formula & symmetry & case & theory & remark & change in relaxed cleavage energy per oxygen atom (energy of segregation from the crystal to the cleaved surface, negative means embrittlement) [eV] & relaxed (W_sep − W_sep,pure)/W_sep,pure [%] & relaxed W_sep (total for the two surfaces) [J/m2] \\
\hline
titanium nitride & Fm3̄m & (100) cleavage through a layer of interstitial O, 1 O per 4 primitive 2D cells (2.79 nm⁻²), neutral cell, cleavage plane between layers 2.12 Å apart, both faces expose Ti and N & PBEsol on rescaled r2SCAN geometries & not checked against measurements & -4.69 & -71.3 & 0.854 \\